Calculated properties

compound; symmetry; system; method; remark; result
pre-reactive complex for the protonolysis reaction Sn(CH3)2(OH)2 + H2O → Sn(CH3)(OH)3 + CH4 in the gas phase; -; singlet; ωB97M-V//ωB97X-D3(BJ); not checked against measurements; ΔH(298 K) relative to separated reactants -33.3 kJ/mol
wurtzite AlN; P63mc; C on N's site next to Li on Al's site, charge -2, spin 1/2, about C3v symmetry, nucleus: Al with 4 N at 1.90 to 1.94 Å, 2.8 Å from the atom with the most spin; PBEsol on HSE06 geometries; -; "²⁷Al CQ 5.03 MHz; atomic spin population (Voronoi partitioning) 0.013 electrons"
bixbyite indium sesquioxide; Ia-3, #206; gallium-nitrogen pair (GaIn–NO), charge +3, spin 1, on the In site with 6 O at a mean 2.19 Å, about C1 symmetry, nucleus: O with 1 N at 1.25 Å and 2 In at 2.44 to 2.48 Å, 1.25 Å from the atom with the most spin; HSE06 hybrid DFT; the ground state is unsure; "¹⁷O isotropic hyperfine coupling constant -28.2 MHz; ¹⁷O dipolar hyperfine coupling T (A∥ = a_iso + 2T) 28.2 MHz; eQV_zz/h at the ¹⁷O nucleus -6.91 MHz; EFG asymmetry parameter η 0.21; atomic spin population (Voronoi partitioning) 0.615 electrons; atomic s spin population ρs (PAW sphere) 0.010 electrons"
Si0.5Ge0.5(100)-(2×1), with one H on each dimer atom; -; etch step (*Ge)(*GeH)(*Si)Si(OH) + H2O(g) + H2O(g) → (*Ge)(*Si)Si(OH)2 + *GeH2 + H2O(g) (H2O breaking the Si-Ge dimer bond, with a second H2O as the proton's relay), at the Si that starts bonded to O at 1.66, Si at 2.36, Ge at 2.40 and Ge at 2.46 Å, whose 2.46 Å bond breaks, 1.22 nm² cell; rev-vdW-DF2//r2SCAN+rVV10; "r2SCAN+rVV10 missed its lab check on barriers; one random arrangement of the alloy; the saddle may be that of another motion"; "E_act (adsorbed reactants → TS) 0.91 eV; E(TS) − E(separated reactants) 0.06 eV; transition-state energy relative to the adsorbed products 1.16 eV"
MgZnO2; Pmc21; Cl on O's site, an ordered alloy, on the 2a site with 2 Mg + 2 Zn neighbours at a mean 1.98 Å; DD-RSH-CAM; -; "Cl–Mg nearest-neighbour bond length for charge +1 2.37 Å; Cl off-site displacement, q = +1 0.10 Å"
amorphous HfO2/amorphous InGa3Zn2O8 heterostructure; -; "added F atom (bonded to 3 Hf at 2.20 to 2.31 Å; 2.1 Å into the amorphous HfO2 from the interface) at an O vacancy with added 2 F (charge +2; 1.5 Å into the amorphous HfO2 from the interface) in a stack"; HSE06 ΔSCF; "atoms' shifts narrowly missed their lab check; one small model of the interface; includes a wider rearrangement of the stack"; core-level F 1s binding energy (on a scale that puts the mean O 1s line of the amorphous HfO2 at 531 eV, calibrated to one measured line of each element) 686.72 eV
bare Mo(110); -; "band of the symmetric Mo-C stretch of CH bonded to two C and two Mo (mixed with the Mo-C stretch of CH bonded to two C and Mo; skeletal bend at CH bonded to two C and two Mo; one mode per cell) at the reacting site before the step C5H5* → C5H4* + H* (earlier: Cp is adsorbed alone), 1.1 nm² cell"; rev-vdW-DF2; such values missed their lab check in r2SCAN+rVV10; vibrational frequency in the harmonic approximation 350 cm-1
O vacancy near the amorphous SiO2/β-Ga2O3(-201) interface; -; 3.0 Å into the β-Ga2O3 from interface 2, at a site bonded to 4 Ga; HISS; "one site in one model; shallow levels aren't counted; includes a wider rearrangement of the stack"; "stable charge with the Fermi level at the VBM of β-Ga2O3 2 e; ground-state charge q at the n-type limit (EF = CBM) of β-Ga2O3 -1 e"
monoclinic ZrO2; P21/c; Si on Zr's site next to Ti on Zr's site, charge +1, spin 1/2, about C1 symmetry, nucleus: Zr with 7 O at 2.04 to 2.27 Å, 2.24 Å from the atom with the most spin; DD-PBE0 on HSE06 geometries; "a lower, rearranged state exists; the isotropic part is numerically unsure by about 3 MHz; the isotropic part lacks core polarization"; a_iso(⁹¹Zr) 5.32 MHz
amorphous Al2O3 network; -; one triplet O2 molecule, at one cell's lowest site, centred 2.31 Å from the nearest atom of the undisturbed glass, closest contact O to Al 2.39 Å; rev-vdW-DF2 on r2SCAN+rVV10 geometries; "not checked against measurements; a learned potential made the glass; the search can miss sites where the gas takes an electron or reacts"; solution energy E_sol (gas-phase reference, negative = bound) 0.60 eV
amorphous HfO2/amorphous Al2O3 heterostructure; -; "O atom (bonded to 3 Hf at 2.06 to 2.12 Å; 1.5 Å from the defect's centre; 5.9 Å into the amorphous HfO2 from the other interface) at interstitial H (charge +1; 4.7 Å into the amorphous HfO2 from the interface) in a stack"; HSE06 ΔSCF; "atoms' shifts narrowly missed their lab check; one small model of the interface"; O 1s core-level shift relative to the same atom in the defect-free structure 0.47 eV
SiO2(101) (α-cristobalite, 4.9 single silanols/nm²); -; band of the Si-O stretch of OH bonded to Hf and Si (one mode per cell) at the reacting site after the step O-H* + HfI4 → O-HfI3* + HI, 1.6 nm² cell; rev-vdW-DF2; the product may have lower forms; bond length averaged over the stretching bonds 1.692 Å
a-In-Ga-O (cation ratio In:Ga = 1:5); -; "O atom (bonded to 3 Ga; 2.82 Å from the defect) at an O vacancy with one H 2.2 Å away (charge -1; as H on metal; the missing O was bonded to 3 Ga; the metals nearest to the vacant site are Ga at 1.5 Å, Ga at 1.6 Å, Ga at 2.2 Å, In at 3.2 Å and Ga at 3.4 Å)"; r2SCAN meta-GGA; "not checked against measurements; a learned potential made the glass; metals trap two of the electrons, and in HSE06 such forms are almost never as stable as charge +1; without the cell's charged background, about 0.2 eV higher per unit of positive charge; with the core hole its sign may differ"; "O 1s binding energy shift without final-state effects, relative to the O average in the defect-free film 0.02 eV; initial-state O 1s core-level binding energy shift relative to the same atom in the defect-free structure -0.12 eV"
reaction Ru(hfac)2(CO)2* → Ru(hfac)(CO)2* + hfac* on Ru(0001) precovered with 3.8 NH per nm²; -; 1.59 nm² cell, hfac: hexafluoroacetylacetonate; RPBE//rev-vdW-DF2; "any barrier to entering the layer is left out; DFT didn't follow the whole path"; apparent activation energy relative to the gas-phase reactant 1.71 eV
aqueous conversion of [NbO(C2H4NO2)(C2H5NO2)(OH)2] (distorted octahedral, singlet, ligand bound by 1 amine N and 2 carboxyl O, protonated at amine N) to [NbO(C2H4NO2)2(OH)(H2O)] (pentagonal bipyramidal, singlet, ligand bound by 2 amine N and 2 carboxyl O); -; "balanced by liquid water; ligand, in any protonation state: glycinate"; r2SCAN-D4/SMD//B3LYP-D4 with no outer waters; not checked against measurements; change in standard Gibbs free energy at 25 °C 9.2 kJ/mol
amorphous In-Ga-Zn oxide (In:Ga:Zn = 3:1:1); -; "O atom (bonded to 3 In and 1 Zn; 3.03 Å from the defect) at an O vacancy (charge 0; the missing O was bonded to 4 In; nearest metals In at 1.9 Å, In at 2.3 Å, In at 2.6 Å, In at 2.6 Å and In at 2.8 Å)"; r2SCAN meta-GGA; "not checked against measurements; a learned potential made the glass; it may ionize in a larger cell; with the core hole its sign may differ"; "O 1s binding energy shift without final-state effects, relative to the O average in the defect-free film -0.08 eV; initial-state O 1s core-level binding energy shift relative to the same atom in the defect-free structure 0.07 eV"